DFT results

[PBE0-D3(BJ)//ωB97X-D3(BJ)] gas-phase dissociative ionization e⁻ + Ru(PhEt)(chd) → Ru(PhEt)⁺ + chd + 2 e⁻, PhEt: ethylbenzene, chd: 1,3-cyclohexadiene (remark: not checked against measurements): thermodynamic threshold (T = 0 K) = 9.65 eV
[detailed balance with unit sticking on r²SCAN+rVV10//rev-vdW-DF2] SiClI3 adsorbate on TaSi2(10-12), Si-terminated (remark: the same calculation in rev-vdW-DF2 missed its lab check on binding energies): log10 of the rate constant for desorption in s⁻¹ at 200 °C = 10.5, log10 of the rate constant for desorption in s⁻¹ at 300 °C = 11.6, log10 of the rate constant for desorption in s⁻¹ at 400 °C = 12.4
[ωB97M-V//r²SCAN+rVV10] Si(111) with one H on each top Si atom, etch step (*Si)GeHF2 → *SiF + GeHF(g) (GeHF leaving), 1.15 nm² cell (remark: r2SCAN+rVV10 missed its lab check on desorption): ΔEr for forming the separated products = 1.00 eV
[scalar-relativistic r²SCAN] isolated neutral Co–Kr atom pair, lowest electronic state found, relative to the separate atoms (remark: not checked against measurements; r2SCAN's free Co atom has a configuration that isn't the lowest in CCSD(T)): energy relative to the separated atoms at R = 2.6 Å = 0.035 eV, energy relative to the separated atoms at R = 2.8 Å = -0.011 eV
[ωB97X-D3(BJ)] gaseous GeH3F⁻, doublet, anion of: fluorogermane (remark: the ion is at best metastable): largest H–Ge–H bond angle = 105 °
[ωB97M-V/SMD//B3LYP-D4] Si(OH)3-OGe(OH)3 + HF + H3O⁺ reaction (aqueous, Si-O cleavage, SiGe oxide cluster model), 3 further explicit waters, etchant at 1 mol/L, its parts already together, associative path (remark: this method missed its lab check): Eel(reactant complex) − Eel(separated reactants) = -61.6 kJ mol⁻¹, E_elec rel. to isolated reactants (TS1, Si-F formation/H transfer) = -30.8 kJ mol⁻¹, electronic energy of INT1 (adduct) relative to the isolated reactants = -54.1 kJ mol⁻¹, electronic energy change from the isolated reactants to transition state 2 (hydrogen transfer) = -55.1 kJ mol⁻¹, electronic energy of the second reaction intermediate (adduct) measured from the reactants at infinite separation = -67.1 kJ mol⁻¹, relative electronic energy of TS3 (Si-O scission, separated reactants set to zero) = -55.0 kJ mol⁻¹
[r²SCAN+rVV10] tetragonal (P4mm) PbTiO3(001) sandwiched between short-circuited Pt(001) electrodes, 17 cation planes thick, ending in TiO2, at -2% biaxial strain, fcc Pt strained to fit the film, abrupt single-domain model, planes counted from the interface that the polarization points away from (remark: not checked against measurements): PDOS of cation plane 7 at the Fermi level = 4.1e-07 per eV per cation, PDOS of cation plane 8 at the Fermi level = 1.1e-07 per eV per cation, PDOS of cation plane 9 at the Fermi level = 1.2e-07 per eV per cation, PDOS of cation plane 10 at the Fermi level = 3.4e-07 per eV per cation, PDOS of cation plane 11 at the Fermi level = 2.6e-06 per eV per cation, PDOS of cation plane 12 at the Fermi level = 8.3e-06 per eV per cation
[r²SCAN+rVV10] clean InP(110) surface, Cl atom (bonded to Hf; one of 2 alike) of intact adsorbed HfCl4, coverage 0.68 per nm²: Cl-Hf bond distance = 2.35 Å, vertical position with respect to the top non-H surface atom prior to adsorption = 2.9 Å